Simulation summary

With DFT (r2SCAN), we obtain for an O atom (bonded to 2 In, 1 Ga and 1 Zn at 1.89 to 2.30 Å) in amorphous In-Ga-Zn oxide (In:Ga:Zn = 2:1:3) (defect-free, quenched sample 7) (remark: such values missed their lab check; a learned potential made the glass; the sign means little, as η is near 1) an oxygen-17 quadrupolar coupling C_Q of 1.20 MHz and an asymmetry ηQ of the quadrupole coupling tensor of 0.96.
With HSE06 on r2SCAN geometries, we obtain for an O atom (bonded to 3 In; 2.72 Å from the defect) at an O vacancy (charge 0; the missing O was bonded to 3 In and 1 Zn; nearest metals In at 2.1 Å, Zn at 2.1 Å, In at 2.1 Å, In at 2.4 Å and In at 3.8 Å) in amorphous In-Zn oxide (In:Zn = 5:1) (remark: such values missed their lab check; a learned potential made the glass; it may ionize in a larger cell; the sign means little, as η is near 1) an oxygen-17 quadrupolar coupling C_Q of -1.49 MHz.
Calculations on an O atom (bonded to 1 In and 3 Zn at 1.96 to 2.28 Å) in amorphous In-Ga-Zn oxide (In:Ga:Zn = 1:1:2) (defect-free, quenched sample 7) with HSE06 on r2SCAN geometries (remark: such values missed their lab check; a learned potential made the glass) yield an oxygen-17 quadrupolar coupling C_Q of 2.61 MHz.
Calculations on an O atom (bonded to 2 In and 1 Zn at 1.93 to 2.09 Å) in InGaZnO4 (amorphous, quench rate = 3 K/ps) (pristine, quenched model 6) with DFT (r2SCAN) (remark: such values missed their lab check; a learned potential made the glass) yield an oxygen-17 quadrupolar coupling C_Q of 3.89 MHz and an asymmetry ηQ of the quadrupole coupling tensor of 0.26.
With DFT (r2SCAN), we obtain for an O atom (bonded to 2 In and 2 Zn at 2.00 to 2.10 Å) in amorphous oxide with a metal composition of In:Ga:Zn = 5:1:6 (pristine, quenched model 5) (remark: such values missed their lab check; a learned potential made the glass) an oxygen-17 quadrupolar coupling C_Q of 3.07 MHz and an asymmetry ηQ of the quadrupole coupling tensor of 0.85.
With DFT (r2SCAN), we obtain for an O atom (bonded to 1 In and 3 Zn; 2.64 Å from the defect) at an O vacancy holding one H (charge -1; as H on metal; the missing O was bonded to 4 Zn; nearest metals Zn at 1.7 Å, Zn at 1.8 Å, Zn at 2.3 Å, Zn at 3.2 Å and Zn at 3.4 Å) in In-Zn-O in the amorphous phase (In:Zn at. ratio 1:2) (remark: such values missed their lab check; a learned potential made the glass; it may ionize in a larger cell; metals trap two of the electrons, and in HSE06 such forms are almost never as stable as charge +1; includes a lasting rearrangement of the glass) an oxygen-17 quadrupolar coupling C_Q of 3.93 MHz and an asymmetry ηQ of the quadrupole coupling tensor of 0.85.
Calculations on an O atom (bonded to 3 Ga; 2.90 Å from the defect) at an O vacancy (charge 0; the missing O was bonded to 3 Ga; nearest metals Ga at 1.4 Å, Ga at 1.7 Å, Ga at 2.3 Å, Ga at 3.3 Å and Ga at 3.4 Å) in Ga2O3 with an amorphous structure with DFT (r2SCAN) (remark: such values missed their lab check; a learned potential made the glass; includes a lasting rearrangement of the glass) yield an oxygen-17 quadrupolar coupling C_Q of 5.97 MHz and an asymmetry ηQ of the quadrupole coupling tensor of 0.31.
Calculations on an O atom (bonded to 1 In and 2 Ga at 1.82 to 2.32 Å) in amorphous oxide with a metal composition of In:Ga:Zn = 1:2:1 (pristine, quenched model 7) with HSE06 on r2SCAN geometries (remark: such values missed their lab check; a learned potential made the glass) yield an oxygen-17 quadrupolar coupling C_Q of 6.02 MHz.
With HSE06 on r2SCAN geometries, we obtain for an O atom (bonded to 4 In; 3.55 Å from the defect) at interstitial H (charge -1; as H on metal; nearest metals In at 1.9 Å, In at 2.0 Å, Zn at 2.9 Å, In at 3.1 Å and In at 3.1 Å) in amorphous In-Zn oxide (In:Zn = 2:1) (remark: such values missed their lab check; a learned potential made the glass; usually not the lowest form at this charge; the sign means little, as η is near 1) an oxygen-17 quadrupolar coupling C_Q of 0.72 MHz.
With LAK on r2SCAN geometries, we obtain for an O atom (neighbours Ga at 1.92 Å (which has 3 O), In at 2.10 Å (6 O), In at 2.12 Å (6 O); 3.14 Å from the defect) at an O vacancy with one H 3.3 Å away (charge -1; as H on metal; the missing O was bonded to 2 Ga and 1 Zn; the metals nearest to the vacant site are Ga at 1.6 Å, In at 2.0 Å, Ga at 2.2 Å, Zn at 3.3 Å and In at 3.7 Å) in amorphous oxide with a metal composition of In:Ga:Zn = 10:1:1 (remark: such values missed their lab check; a learned potential made the glass; it may ionize in a larger cell; metals trap two of the electrons, and in HSE06 such forms are almost never as stable as charge +1; includes a lasting rearrangement of the glass) an oxygen-17 quadrupolar coupling C_Q of 2.71 MHz and an asymmetry ηQ of the quadrupole coupling tensor of 0.74.
Calculations on an O atom (bonded to 2 Ga and 2 Zn; 3.24 Å from the defect) at an O vacancy holding two H (charge +2; as one H on metal and a hydroxyl; the missing O was bonded to 3 In and 1 Zn; nearest metals Zn at 1.9 Å, In at 2.1 Å, In at 2.2 Å, Ga at 3.7 Å and In at 3.8 Å) in amorphous oxide with a metal composition of In:Ga:Zn = 2:1:2 with DFT (r2SCAN) (remark: such values missed their lab check; a learned potential made the glass) yield an oxygen-17 quadrupolar coupling C_Q of 4.15 MHz and an asymmetry ηQ of the quadrupole coupling tensor of 0.81.
Calculations on an O atom (bonded to 3 In and 1 Zn at 2.04 to 2.28 Å) in In-Zn-O in the amorphous phase (In:Zn at. ratio 1:1) (pristine, quenched model 7) with DFT (r2SCAN) (remark: such values missed their lab check; a learned potential made the glass) yield an oxygen-17 quadrupolar coupling C_Q of 2.16 MHz and an asymmetry ηQ of the quadrupole coupling tensor of 0.74.
Calculations on an O atom (bonded to 1 In, 2 Ga and 1 Zn; 3.21 Å from the defect) at interstitial H (charge -1; as a hydroxyl; nearest metals Ga at 2.4 Å, Zn at 2.4 Å, In at 2.7 Å, Ga at 3.0 Å and Ga at 3.0 Å) in amorphous oxide with a metal composition of In:Ga:Zn = 1:3:2 with LAK on r2SCAN geometries (remark: such values missed their lab check; a learned potential made the glass; metals trap two of the electrons, and in HSE06 such forms are almost never as stable as charge +1) yield an oxygen-17 quadrupolar coupling C_Q of 2.65 MHz.
Calculations on an O atom (bonded to 3 Ga and 1 Zn at 1.87 to 2.29 Å) in amorphous In-Ga-Zn oxide (In:Ga:Zn = 2:3:1) (defect-free, quenched sample 7) with DFT (r2SCAN) (remark: such values missed their lab check; a learned potential made the glass) yield an oxygen-17 quadrupolar coupling C_Q of 2.39 MHz and an asymmetry ηQ of the quadrupole coupling tensor of 0.78.
Calculations on an O atom (bonded to 4 In at 2.14 to 2.44 Å) in amorphous oxide with a metal composition of In:Ga:Zn = 3:2:1 (pristine, quenched model 4) with HSE06 on r2SCAN geometries (remark: such values missed their lab check; a learned potential made the glass) yield an oxygen-17 quadrupolar coupling C_Q of 3.45 MHz.
With HSE06 on r2SCAN geometries, we obtain for an O atom (bonded to 4 Zn; 3.75 Å from the defect) at an O vacancy with one H 2.5 Å away (charge -1; as H on metal; the missing O was bonded to 1 Ga and 3 Zn; the metals nearest to the vacant site are Ga at 1.6 Å, Zn at 1.6 Å, Zn at 1.7 Å, Zn at 2.5 Å and Ga at 3.2 Å) in amorphous Ga-Zn oxide (Ga:Zn = 1:5) (remark: such values missed their lab check; a learned potential made the glass; metals trap two of the electrons, and in HSE06 such forms are almost never as stable as charge +1) an oxygen-17 quadrupolar coupling C_Q of 2.85 MHz.